{"formula": "GaAlAs₂ (P-4m2) doped with magnesium to 3.4×10²⁰ cm⁻³ (3.12% of the gallium sites)", "case": "ordered alloy, periodic array of neutral dopants, at the undoped r2SCAN lattice, no spin-orbit coupling", "xc": "LAK on r2SCAN geometries", "remark": "the same calculation in HSE06 missed its lab check", "theoretical band-gap change ΔEg for jellium hole doping of the pure host to the same carrier concentration [eV]": 0.004, "optical bandgap increase of the undoped host with as many holes in a homogeneous neutralizing background [eV]": 0.156, "optical mass m_opt with the acceptors replaced by host atoms and jellium at the same hole count [m₀]": 0.484, "unscreened plasmon energy of the undoped host at matched hole density in a homogeneous neutralizing background [eV]": 0.988}
{"formula": "Cl₂* on bixbyite Y₂O₃(111) fluorinated with 3.1 bridging F per nm²", "case": "coverage 0.52 per nm², intact", "xc": "r2SCAN+rVV10", "remark": "not checked against measurements; partly dissociated, with a bond stretched by over 18%; at best metastable, as a reacted form is lower in r2SCAN+rVV10", "binding energy to the surface (negative if bound) [eV]": -0.99}
{"formula": "reaction Ta((CH3)3CN)(N(CH3)2)3(NH3)* → Ta((CH3)3CN)(N(CH3)2)2(NH3)* + N(CH3)2* on N-terminated ε-TaN(10-11)", "xc": "RPBE//rev-vdW-DF2", "remark": "this method puts whole depositions too far uphill; a pose with a barely broken bond is lower", "ΔE_rxn (species adsorbed separately) [eV]": -2.36}
{"formula": "SiO₂(101) (α-cristobalite, 4.9 F/nm²)", "case": "etch step (*O)3SiF + CF3(g) → (*O)2SiF(CF3) + *O• (CF3• breaking the Si-O back bond, from the Si side), 1.63 nm² cell", "xc": "HSE06-D3(BJ)//r2SCAN+rVV10", "theoretical thin-slab energy gap before the reaction step, taking surface states into account [eV]": 8.23, "vacuum-referenced highest occupied eigenvalue of the slab prior to the step [eV]": -10.30, "LUMO level of the slab before the etch step (E_vac = 0) [eV]": -2.07, "theoretical gap between the highest occupied and lowest unoccupied levels of the thin slab at the TS, including surface states [eV]": 2.03, "theoretical band gap of the thin slab with adsorbed products, including surface states [eV]": 3.24}
{"formula": "2H-phase MoSe₂ (P63/mmc) with 4.17% Re-for-Mo substitution (dopant concentration 6.7×10²⁰ cm⁻³)", "case": "bulk layered crystal, periodic array of neutral dopants, at the undoped r2SCAN+rVV10 lattice, no spin-orbit coupling", "xc": "TASK on r2SCAN+rVV10 geometries", "remark": "the same calculation in HSE06 missed its lab check", "m*_opt (undoped host, rigid bands, same electron concentration) [m₀]": 0.755, "rigid-band unscreened plasma energy of the pristine host at equal electron density [eV]": 1.11}
{"formula": "wurtzite zinc oxide", "sg": "No. 186", "case": "interstitial Pt, in the lowest form on its migration path", "xc": "DFT (PBEsol)", "remark": "a rival form or path lies close; not checked against measurements", "lowest principal elastic dipole moment at charge 0 (positive sign: defect expands the lattice) [eV]": 13.1, "second-largest principal component of the elastic dipole tensor for charge state 0 (positive if the defect expands the lattice) [eV]": 18.2, "maximum eigenvalue of the elastic dipole tensor Pij for q = 0 (positive = expansive) [eV]": 20.5}
{"formula": "alpha-gallium nitride", "case": "pair made of a Ca-for-Ga substitution and a Si-for-Ga substitution, net spin 1 μB at charge +1 and 0 μB at charge 0", "xc": "r2SCAN + one-dimensional multiphonon theory with HSE06 coupling", "remark": "one charge would lose its carrier to a band; such values missed their lab check badly, and real capture can be far faster", "hole-capture cross section of the 0 charge state at 300 K, direct multiphonon process [cm²]": 1.6e-17}
{"formula": "RuTi", "sg": "No. 221", "case": "Nb diffusion via vacancies, on Ti's site, paired with a vacancy of Ti", "xc": "optB86b-vdW on r2SCAN geometries", "remark": "the same calculation in r2SCAN missed its lab check", "Ea for diffusion at constant cv [eV]": 2.80}
{"formula": "an extra Ni atom in amorphous In2O3", "case": "charge +2, mean over cells' lowest sites", "xc": "r2SCAN meta-GGA", "remark": "this method missed its lab check; a learned potential made the glass; charge or spin leaves the guest in some cells; an electronic state is unsure", "NN distance around Ni [Å]": 1.91}
{"formula": "bare Ge(100) p(2×2) surface with tilted dimers", "case": "F atom (in F4W; bonded to W; F-W 1.93 Å; one of 2 alike) of the adsorbed product of the step WF5* → WF4* + F* (earlier: WF6 dissociates at its bond to F), coverage 0.78 per nm²", "xc": "r2SCAN+rVV10", "remark": "the product may have lower forms", "vertical distance above the highest heavy atom of the adsorbate-free surface [Å]": 0.3}
{"formula": "zinc blende gallium arsenide", "sg": "No. 216", "case": "pair made of Ga on the As site and a S-for-As substitution, charge +1, spin 1, about Cs symmetry, nucleus: As with 4 Ga at 2.45 to 2.49 Å, 3.94 Å from the atom with the most spin, mean of 2 alike", "xc": "r2SCAN on HSE06 geometries", "remark": "the ground state is unsure", "CQ(⁷⁵As) [MHz]": -24.8, "spin density integrated over the atom's Voronoi cell [electrons]": 0.067}
{"formula": "sapphire (alumina)", "case": "pair made of a Cl-for-O substitution and a Cl-for-O substitution, charge +1, spin 1/2, about C1 symmetry", "xc": "r2SCAN on HSE06 geometries", "remark": "this charge is never the stable one", "total aluminum spin population [electrons]": 0.56, "total chlorine spin population [electrons]": 0.00, "total oxygen spin population [electrons]": 0.44}
{"formula": "elementary step *Hf(NH₃)Br₃ → *Hf(HBr)(NH₂)Br₂ on the Hf/N-terminated (100) surface of HfN", "xc": "harmonic transition-state theory on rev-vdW-DF2", "remark": "this method missed its lab check on barriers", "log10 of the forward rate coefficient in s⁻¹ at 200 °C": -3.3, "log10 of the forward rate coefficient in s⁻¹ at 300 °C": -0.5, "log10 of the forward rate coefficient in s⁻¹ at 400 °C": 1.5}
{"formula": "gas-phase dissociative ionization e⁻ + Cu(acac)(py) → Cu(acac)⁺ + pyridine + 2 e⁻", "case": "acac: acetylacetonato, py: pyridine", "xc": "B2GP-PLYP-D3(BJ)//ωB97X-D3(BJ)", "remark": "not checked against measurements; the double hybrid and the other functionals disagree", "thermochemical reaction threshold ΔE(0 K) [eV]": 9.85}
{"formula": "H_i defect in amorphous Sn-Zn oxide, cation ratio Sn:Zn = 1:1", "case": "155-atom sample no. 1", "xc": "r2SCAN + transition-state theory", "remark": "a learned potential made the glass; the activation energy is too high, to judge by measurements on In-Ga-Zn oxides", "activation energy of the defect's diffusivity at charge +1, 100 to 400 °C [eV]": 1.29, "log10 D0 (cm²/s), q = +1, 100–400 °C": -1.4}
{"formula": "zinc blende cadmium telluride", "sg": "No. 216", "case": "W-for-Cd substitution, in its lowest form at each charge", "xc": "DD-r2SCAN", "remark": "not checked against measurements", "transition level ε(0/1+) measured from the VBM [eV]": 1.37, "∂(ε(+1/0) − E_VBM)/∂P [meV/GPa]": -23, "pressure dependence of the (+1/0) level depth below EC, d(EC − ET)/dP [meV/GPa]": 106}
{"formula": "ordered Mg₀.₇₅Cd₀.₂₅Te", "sg": "No. 215", "case": "Ir-for-Cd substitution, an ordered alloy, in the growth that favours it most, with chemical potentials relative to the elements of 0 eV for Ir and -0.52 eV for Cd", "xc": "r2SCAN+rVV10 with HSE06 band edges", "remark": "an unsure finite-size correction; not checked against measurements", "formation energy in the -3 charge state with the Fermi level at the valence band maximum [eV]": 10.93}
{"formula": "InSb (F-43m) with Si on 6.25% of the In sites (9.0×10²⁰ cm⁻³)", "case": "periodic array of neutral dopants, at the undoped r2SCAN+rVV10 lattice, no spin-orbit coupling", "xc": "HSE06 on r2SCAN geometries", "remark": "not checked against measurements; the Fermi level is uncertain; the sampled k-points may miss some valleys", "penetration of the Fermi level into the conduction band [eV]": 1.141}
{"formula": "amorphous indium gallium oxide with an atomic In:Ga ratio of 2:1", "case": "O atom (bonded to 3 In and 1 Ga; 2.42 Å from the defect) at interstitial H (charge +1; as a hydroxyl; nearest metals In at 2.6 Å, Ga at 2.6 Å, In at 2.7 Å, In at 2.8 Å and In at 3.5 Å)", "xc": "r2SCAN meta-GGA", "remark": "not checked against measurements; a learned potential made the glass; without the cell's charged background, about 0.2 eV higher per unit of positive charge; with the core hole its sign may differ", "O 1s binding energy shift in the initial-state approximation, relative to the O mean in the pristine film [eV]": -0.03, "initial-state chemical shift of the O 1s XPS binding energy from the same atom's defect-free value [eV]": 0.01}
{"formula": "amorphous gallium zinc oxide with an atomic Ga:Zn ratio of 1:1", "case": "O atom (bonded to 2 Ga and 1 Zn; 3.75 Å from the defect) at an O vacancy with one H 2.2 Å away (charge -1; as H on metal; the missing O was bonded to 1 Ga and 3 Zn; the metals nearest to the vacant site are Zn at 1.5 Å, Zn at 1.9 Å, Zn at 2.1 Å, Ga at 2.3 Å and Ga at 3.4 Å)", "xc": "HSE06 on r2SCAN geometries", "remark": "such values missed their lab check; a learned potential made the glass; the structure isn't a minimum in HSE06; metals trap two of the electrons", "NQCC C_Q for ¹⁷O [MHz]": 5.90}
{"formula": "disilicon dinitride oxide (Si₂N₂O)", "sg": "No. 36", "case": "pair made of an Al-for-Si substitution and a F-for-O substitution, charge -1, spin 1/2, about C1 symmetry, nucleus: N with 2 Si at 1.69 to 1.70 Å and 1 Al at 1.87 Å, 3.72 Å from the atom with the most spin", "xc": "DD-PBE0 on HSE06 geometries", "remark": "this charge is never the stable one", "a_iso(¹⁴N) [MHz]": 17.5, "¹⁴N anisotropic hyperfine constant b (A∥ = a + 2b) [MHz]": 1.53, "¹⁴N quadrupole coupling constant e²qQ/h [MHz]": -1.88, "spin density integrated over the atom's Voronoi cell [electrons]": 0.039}
{"formula": "second intermediate in the aqueous cleavage of the Ti-O bond of Ti(OH)3-OSi(OH)3 (a cluster model of a silicate of Ti) by HCl", "case": "3 further explicit waters, etchant at 1 mol/L, its parts already together, a path on which the metal first binds the new group; at this point: with the bond whole and a new group other than water on the metal", "xc": "ωB97M-V/SMD//B3LYP-D4", "Ti–O(leaving group) Wiberg bond index": 0.11}
{"formula": "unsupported (010) nanosheet comprising 6 cationic layers of orthorhombic Pca21-Hf₀.₅Zr₀.₅O₂", "case": "polar axis c, Hf and Zr in alternate planes, with 4 H2O taken up on each face per 27 Å² cell", "xc": "PBEsol on r2SCAN+rVV10 geometries", "remark": "the same calculation in r2SCAN+rVV10 missed its lab check; the bare film is only metastable", "energy of adsorption on the initially bare film, per H₂O (negative when energetically favoured) [eV]": -1.199}
{"formula": "adsorbed CH₃C(CH₂)NC(CH₂)NC(CH₂)CH₃ on the Al/Cu-terminated (001) facet of the η2 phase of CuAl (lattice parameters a > c > b)", "xc": "rev-vdW-DF2", "d_min(C–Al), adsorbate C to surface Al [Å]": 2.10, "d_min(N–Al), adsorbate N to surface Al [Å]": 1.98, "maximum C-C bond length within the adsorbate [Å]": 1.50, "longest carbon-nitrogen bond length in the adsorbate [Å]": 1.43}
{"formula": "HfF₄(100)", "case": "reaction Hf* + 4 F* + 3 Hacnac(g) → Hf vacancy + HfF(acnac)3(g) + 3 HF(g) (acnac = 4-iminopent-2-en-2-olate) at a top Hf atom (originally bonded to 6 F), 1.52 nm² cell", "xc": "RPBE//r2SCAN+rVV10", "remark": "r2SCAN+rVV10 missed its lab check on which materials etch", "total reaction energy per atom removed [eV]": 2.32}
{"formula": "2H-aluminum nitride", "case": "pair made of a Hf-for-Al substitution and a N vacancy defect, charge +1, spin 1/2, about Cs symmetry, nucleus: Al with 3 N at 1.86 to 1.89 Å, 2.98 Å from the atom with the most spin", "xc": "PBEsol on HSE06 geometries", "quadrupole coupling constant CQ(²⁷Al) [MHz]": 13.6, "spin density integrated over the atom's Voronoi cell [electrons]": 0.046}
{"formula": "adsorbed Cu monomer on Al(111) with a quarter monolayer of Cu alloyed into the top layer", "xc": "RPBE", "remark": "the same calculation in r2SCAN+rVV10 missed its lab check on metal adatoms; the adatom is partly embedded, or the surface buckles under it; the added element's arrangement is assumed", "adatom adsorption energy, E_ads = E(slab+atom) − E(slab) − E(atom) [eV]": -2.778}
{"formula": "amorphous indium zinc oxide with an atomic In:Zn ratio of 1:1", "case": "O atom (bonded to 2 In and 2 Zn; 3.13 Å from the defect) at an O vacancy (charge 0; the missing O was bonded to 3 In; nearest metals In at 2.0 Å, In at 2.3 Å, In at 2.6 Å, Zn at 3.2 Å and Zn at 3.3 Å)", "xc": "HSE06 on r2SCAN geometries", "remark": "such values missed their lab check; a learned potential made the glass; it may ionize in a larger cell", "NQCC C_Q for ¹⁷O [MHz]": 2.84}
{"formula": "HF₂⁻-mediated Sc–N bond scission in the ScN model cluster ScCl₂(H₂O)-NHSc(OH)₂(H₂O) in water", "case": "3 further explicit waters, etchant at 1 mol/L, a path on which the metal first binds the new group", "xc": "LC-ωPBE-D3(BJ)/SMD//B3LYP-D4", "remark": "this method missed its lab check; the change with temperature is unreliable; rough, as its top isn't a saddle; the metal has fewer neighbors than in many solids, so may react far more easily than its film; the metal may hold too few waters; ωB97M-V's barriers on metals are below measured ones; forms with a further bridge, which can be much lower, were left out", "base-10 logarithm of the per-bond Eyring rate in s⁻¹ at 80 °C and an etchant concentration of 1 mol L⁻¹": 4.3}
{"formula": "Co(CH₂CHCH₂)(CO)₂ + HI → CoH(CH₂CHCH₂)I(CO)₂ (gas phase, oxidative addition)", "xc": "CCSD(T)//ωB97X-D3(BJ)", "remark": "the same calculation in ωB97M-V missed its lab check on activation energies; a large T1 diagnostic; its basis overbinds saddles with such heavy atoms, so the barrier is probably too low", "enthalpy change at 298 K from the separated reactants to the singlet activated complex of step 2 of 2 [kJ/mol]": -35.2}
{"formula": "BaZrO₃ perovskite with 2 Nd on Ba sites and 1 barium vacancy per 8 f.u.", "case": "lowest arrangement found, stress-free, space group Pmm2, pseudocubic axes a ≤ b ≤ c, single domain at 0 K and fixed strain", "xc": "DFT-LDA", "remark": "the same calculation in r2SCAN+rVV10 missed its lab check; the cell is polar, so this may be a frozen ferroelectric's response", "orientationally averaged static dielectric constant": 34.4, "static dielectric constant along a": 31.1, "static dielectric constant along b": 31.6, "static permittivity εc": 40.5}
{"formula": "tungsten (W)", "sg": "No. 223", "case": "A15 structure, in tension along [110], other stresses relaxed", "xc": "RPBE", "true tensile stress σ at ε = 1% [GPa]": 2.93, "true tensile stress σ at ε = 2.5% [GPa]": 7.08, "true tensile stress σ at ε = 5% [GPa]": 13.4, "true tensile stress σ at ε = 7.5% [GPa]": 18.8, "true tensile stress σ at ε = 10% [GPa]": 23.6, "true tensile stress σ at ε = 12.5% [GPa]": 27.5}